r²SCAN run on NaCl-type ZrSe, non-spin-polarized finished: formation energy = -1.17 eV per atom
r²SCAN+rVV10 run on WZ GaAs finished: bulk modulus = 75 GPa; vs lab value: GaAs (phase not stated): bulk modulus 78.4 GPa (77.4 K)
r²SCAN+U run on ScFeLi2O4 in I-4m2 finished: bulk modulus = 135 GPa
r²SCAN run on Ni4Sb3Te5 (10-11) in R3 (remark: on the Te side of (10−11), next to Ni and Te) finished: energy of H2's fragments side by side in r2SCAN = 0.58 eV
r²SCAN run on Ru2Ge in Pnma, (001) surface finished: surface energy = 2.03 J/m²
LDA run on HfY4N5 in Immm finished: volume = 13.3 Å³ per atom
r²SCAN run on Ru9CoTc3 (101) in Pm finished: surface energy = 2.66 J/m²
r²SCAN run on Al2IrLi (111) in Fm-3m finished: surface energy = 1.35 J/m²
r²SCAN run on In2CaO4 in Pnma finished: volume = 12.6 Å³ per atom
r²SCAN run on PtSi in P4/nmm finished: shear modulus = 92 GPa, Young's modulus = 238 GPa
HSE06 run on Cu2Ga2Te3S in C2 finished: calculated band gap = 1.42 eV
r²SCAN run on SnSiSe4 in I-4 finished: volume = 29.6 Å³ per atom
r²SCAN+rVV10 run on In3Rh4Mn in P4/mmm finished: largest atomic moment = 4.11 μB, magnetisation = 0.44 T, size of the spin polarisation at Fermi level = 1 %, lead of parallel spins over the best other order = 31 meV per magnetic atom
r²SCAN run on SrP3 in C2/m finished: volume = 22.4 Å³ per atom
r²SCAN run on La3Ge5 (010) in Fdd2 finished: work function = 3.30 eV
r²SCAN run on Lu2HgO4 in C2/m finished: formation energy = -2.85 eV per atom
G₀W₀@r²SCAN run on Cd2GeSiAs4 in I-4 finished: calculated band gap by G0W0 = 1.02 eV
the study of adsorption in HSE06+D4 (starting from r²SCAN's structures) run on Cu3PSe4 (010) in Pmn21 (remark: at this coverage) finished: adsorption energy of H by HSE06+D4 = 0.89 eV
r²SCAN+U run on MoSi2O6 in C2/c finished: largest atomic moment = 1.09 μB, magnetisation = 0.21 T, lead of parallel spins over the best other order = 1 meV per magnetic atom
r²SCAN run on quadruple perovskite Mn4Cu3TmO12 (remark: 4f moments left out) finished: largest atomic moment = 2.70 μB, magnetisation = 0.62 T, size of the spin polarisation at Fermi level = 100 %, lead of parallel spins over the best other order = -88 meV per magnetic atom
a hydrogen-like model (on r²SCAN's band mass) run on ordered In1.5Ga0.5O3 in R-3, Ag_i (remark: a hydrogen-like estimate) finished: defect's donor level, below the conduction-band bottom = 0.02 eV
r²SCAN+rVV10 run on Hg4In5Se in R-3m, (20-3) surface finished: surface energy = 0.51 J/m²
G₀W₀@r²SCAN (with r²SCAN's spin-orbit coupling added) run on AlSiTe3 in P-31m finished: calculated least direct gap by G0W0 with spin-orbit coupling = 1.77 eV, calculated excess of the least direct gap over the band gap by G0W0 with spin-orbit coupling = 0.13 eV
r²SCAN run on SrGe7P10 in P1 finished: static permittivity that screens a point charge = 19.7